Crystal	Symmetry	System	Functional	Remark	Result
trigonal Li14Mn2O9	P-3	(0001)-plane biaxial strain: +3%, cell clamped out of plane	MACE-MPA-0+D3(BJ) (machine-learned potential)	-	E(ε) − E(0) 9.015 meV per atom; average in-plane normal stress (+ tensile, − compressive) 4.719 GPa
trigonal Mn2Ga2Si	P-3m1	-3% equibiaxial strain in (0001)	DFT-PBEsol	-	E(ε) − E(0) 29.06 meV per atom; average in-plane normal stress (+ tensile, − compressive) -11.69 GPa
monoclinic Pb4Sn2S3Se3	Cm	-1% equibiaxial strain in (100)	DFT-PBEsol	-	E(ε) − E(0) 1.173 meV per atom; average in-plane normal stress (+ tensile, − compressive) -0.717 GPa
LiAgAl2Sn2Se8	Imm2	+0.5% uniaxial strain along [001]	DFT-PBEsol	-	E(ε) − E(0) 0.058 meV per atom; uniaxial stress (+ tensile, − compressive) 0.174 GPa
Cu2ZnGeSTe3	Cm	-1.2% biaxial strain in the (001) plane	MACE-MPA-0 (machine-learned potential)	-	E(ε) − E(0) 1.317 meV per atom; average in-plane normal stress (+ tensile, − compressive) -0.681 GPa
orthorhombic Pb4SSeTe2	Imma	applied [010]–[001] shear of +3%	PET-OMAD-S (machine-learned potential)	-	E(ε) − E(0) 0.941 meV per atom; shearing stress 0.317 GPa
trigonal Ni3CuAl2	P3m1	-1.2% equibiaxial strain in (11-20)	EAM (force field)	doubtful: it relaxed to a cell whose proportions differ from the given one's by over 8%	E(ε) − E(0) 1.476 meV per atom; average in-plane normal stress (+ tensile, − compressive) -1.544 GPa
rhombohedral In2NSb	R3m	applied [0001]–[11-20] shear of +3%	PET-OMat-S (machine-learned potential)	-	E(ε) − E(0) 0.718 meV per atom; shearing stress 0.305 GPa
Sc3AlN4	P2/m	+0.75% biaxial strain in the (100) plane	DFT-PBEsol	-	E(ε) − E(0) 1.616 meV per atom; average in-plane normal stress (+ tensile, − compressive) 3.456 GPa
orthorhombic LiSb3O4Br2	Amm2	-2% equibiaxial strain in (100)	MACE-MPA-0 (machine-learned potential)	-	E(ε) − E(0) 5.208 meV per atom; average in-plane normal stress (+ tensile, − compressive) -2.384 GPa
Sr2IrPtGa4	Amm2	-1.5% biaxial strain in the (001) plane	PET-MAD-S 1.6 (machine-learned potential)	-	E(ε) − E(0) 4.538 meV per atom; average in-plane normal stress (+ tensile, − compressive) -2.241 GPa
rhombohedral Ca2AuO2Cl	R-3m	-1% equibiaxial strain in (0001)	MACE-MPA-0+D3(BJ) (machine-learned potential)	-	E(ε) − E(0) 1.523 meV per atom; average in-plane normal stress (+ tensile, − compressive) -1.296 GPa
chalcopyrite copper indium sulfide	I-42d	+3% [100] uniaxial strain	DFT-PBEsol	-	E(ε) − E(0) 2.537 meV per atom; uniaxial stress (+ tensile, − compressive) 1.392 GPa
hexagonal lanthanum oxysulfide	P-3m1	-2% [1-100] uniaxial strain	DFT-PBEsol	-	E(ε) − E(0) 3.062 meV per atom; uniaxial stress (+ tensile, − compressive) -2.467 GPa
tetragonal Ga8P7Sb	I-42m	-1.6% equibiaxial strain in (001)	GFN1-xTB (tight binding)	-	E(ε) − E(0) 3.909 meV per atom; average in-plane normal stress (+ tensile, − compressive) -1.719 GPa
rhombohedral Cd2Zn3S2Te3	R3m	+2% equibiaxial strain in (0001)	DFT-r2SCAN	-	E(ε) − E(0) 6.068 meV per atom; average in-plane normal stress (+ tensile, − compressive) 1.852 GPa
tetragonal FeCo5Ga4	P4/mmm	(100)-plane biaxial strain: +1.6%, cell clamped out of plane	DFT-PBEsol	doubtful	E(ε) − E(0) 7.028 meV per atom
OsO2F4	P61	+0.5% biaxial strain in the (0001) plane	r2SCAN+D3(BJ)	-	E(ε) − E(0) 0.065 meV per atom; average in-plane normal stress (+ tensile, − compressive) 0.184 GPa
orthorhombic HfTiGe2O8	Imm2	(001)-plane biaxial strain: +1.5%, cell clamped out of plane	DFT-PBEsol	doubtful: two programs disagree under PBEsol	E(ε) − E(0) 6.166 meV per atom
orthorhombic Pd2Pt4Ge3	Amm2	+2% [010] uniaxial strain	PET-OMat-S (machine-learned potential)	-	E(ε) − E(0) 1.830 meV per atom; uniaxial stress (+ tensile, − compressive) 1.823 GPa
trigonal Hf2NbS3Te3	P3m1	(0001)-plane biaxial strain: -3%, cell clamped out of plane	r2SCAN+D3(BJ)	doubtful	E(ε) − E(0) 19.42 meV per atom
rhombohedral Na2CrO4 (disodium chromate)	R-3	+0.5% equibiaxial strain in (0001)	DFT (LDA)	-	E(ε) − E(0) 0.202 meV per atom; average in-plane normal stress (+ tensile, − compressive) 0.433 GPa
orthorhombic Hg3TeSe2	Cmc21	ε = -3% along [001], all other strain components zero	DFT-PBEsol	-	E(ε) − E(0) 7.071 meV per atom; uniaxial stress (+ tensile, − compressive) -2.469 GPa
stannite Cu2ZnSiTe4	I-42m	+3% uniaxial strain along [110], other dimensions held	DFT-r2SCAN	-	E(ε) − E(0) 6.897 meV per atom; uniaxial stress (+ tensile, − compressive) 2.754 GPa
bcc Fe	Im-3m	+2% biaxial strain in the (110) plane	EAM (force field)	-	E(ε) − E(0) 9.777 meV per atom; average in-plane normal stress (+ tensile, − compressive) 6.512 GPa
rhombohedral Hg2Mg5S4Se3	R3m	+3% equibiaxial strain in (11-20)	PET-MAD-S 1.6+D3(BJ) (machine-learned potential)	-	E(ε) − E(0) 11.01 meV per atom; average in-plane normal stress (+ tensile, − compressive) 2.437 GPa
monoclinic Sr4NbSb3O14	Cm	+2% equibiaxial strain in (001)	DFT-r2SCAN	-	E(ε) − E(0) 9.049 meV per atom; average in-plane normal stress (+ tensile, − compressive) 5.286 GPa
Cd5S4Se	I4/m	+2% uniaxial strain along [001], other dimensions held	DFT-PBEsol	-	E(ε) − E(0) 2.962 meV per atom; uniaxial stress (+ tensile, − compressive) 2.507 GPa
trigonal Zn7HgSe7Te	P3m1	ε = +2% along [0001], all other strain components zero	DFT-PBEsol	-	E(ε) − E(0) 3.161 meV per atom; uniaxial stress (+ tensile, − compressive) 2.221 GPa
monoclinic CoNiCu3	Cm	applied [001]–[010] shear of +1.8%	MACE-MPA-0 (machine-learned potential)	-	E(ε) − E(0) 1.107 meV per atom; shearing stress 1.692 GPa
rhombohedral In2Ga3As2Sb3	R3m	-0.8% equibiaxial strain in (0001)	DFT-r2SCAN	-	E(ε) − E(0) 1.451 meV per atom; average in-plane normal stress (+ tensile, − compressive) -0.965 GPa
spinel titanium(IV) sulfide	-	+2% equibiaxial strain in (110)	DFT (LDA)	-	E(ε) − E(0) 5.466 meV per atom; average in-plane normal stress (+ tensile, − compressive) 2.373 GPa